First-principles data

crystal, symmetry, functional, result
Al4Ca2CuPd3, "P-4m2, tetragonal", DFT (r2SCAN), principal EFG component Vzz at the Ca site 0.94 ×10²¹ V/m²; electric field gradient asymmetry η at the calcium nucleus 0.18; magnitude of the Ca quadrupole coupling constant 0.926 MHz; highest nuclear quadrupole resonance frequency of calcium 0.198 MHz; principal EFG component Vzz at the Cu site 3.43 ×10²¹ V/m²; electric field gradient asymmetry η at the copper nucleus 0.00
Na2O6Sr2Te, "C2/m, monoclinic", DFT (r2SCAN), principal EFG component Vzz at the Na site -2.56 ×10²¹ V/m²; electric field gradient asymmetry η at the sodium nucleus 0.59; magnitude of the Na quadrupole coupling constant 6.43 MHz; highest nuclear quadrupole resonance frequency of sodium 3.40 MHz; principal EFG component Vzz at the Sr site 9.39 ×10²¹ V/m²; electric field gradient asymmetry η at the strontium nucleus 0.42
YZrNi10, Pmmm, DFT (r2SCAN), distance between nearest nickel atoms 2.35 Å; distance between the nearest zirconium and nickel atoms 2.69 Å; distance between the nearest yttrium and nickel atoms 2.79 Å
BMo3, "Cmcm, orthorhombic", DFT (r2SCAN), DOS at the Fermi level 0.63 per eV per atom
RbAs4O6F, P6/mmm, r2SCAN+rVV10, effective mass of conduction electrons within the a–b plane 1.3 m0; electron m* (∥ c) 3.0 m0
Al3Ga2Mg2, "C2/m, monoclinic", DFT (r2SCAN), ratio of absorption cross-section to particle volume for a small sphere suspended in water at wavelengths of 400 to 700 nm 5.5 μm²/μm³; ratio of absorption cross-section to particle volume for a small sphere suspended in water at wavelengths of 700 to 1350 nm 2.8 μm²/μm³
Ra2ScWO6, R-3m, r2SCAN+U, distance between the nearest tungsten and oxygen atoms 2.00 Å; distance between the nearest scandium and oxygen atoms 2.15 Å; distance between the nearest radium and oxygen atoms 2.91 Å
GaLiO4Si, "R3, rhombohedral", hybrid DFT (HSE06), calculated direct band gap 6.15 eV; calculated electronic band gap Eg with SOC included 6.14 eV
TaTi, "P4/mmm, tetragonal", DFT (r2SCAN), calculated energy band gap 0.00 eV
AuZnZr2, "Amm2, orthorhombic", DFT (r2SCAN), E_f -0.42 eV atom⁻¹
Ti2Ni9Al, P4/mmm, DFT (r2SCAN), plasma energy ħω_p 2.42 eV; Fermi velocity vF (rms) 2.45 ×10⁵ m/s; product of resistivity and mean free path 27.3 ×10⁻¹⁶ Ω m²; lowest free-carrier plasma energy 2.17 eV; maximum plasma energy ħω_p 2.54 eV; ρλ product along the best axis 24.8 ×10⁻¹⁶ Ω m²
NaCuCd2F8, Cmmm, DFT (r2SCAN), electron effective mass m* 8.30 m0
BeKLiS2, "I-4m2, tetragonal", DFT (r2SCAN), splitting of the top two valence bands 0.00 eV
BaCl4Mn, "I4_1/amd, tetragonal", r2SCAN+U+rVV10, hole effective mass in the ab plane 3.0 m0
CuInMnTe3, "Cm, monoclinic", r2SCAN+rVV10, bulk/shear modulus ratio 2.77; vl 3.54 km/s; transverse acoustic velocity 1.75 km/s; average sound velocity 1.96 km/s; ΘD 188 K; minimum lattice thermal conductivity 0.40 W/(m K)
CoGe2IrMg2, "Ibam, orthorhombic", DFT (r2SCAN), 4p-projected electron count per Ge site in the occupied bands 3.5; centre of gravity of the occupied Ge 4p states with respect to the Fermi energy -3.76 eV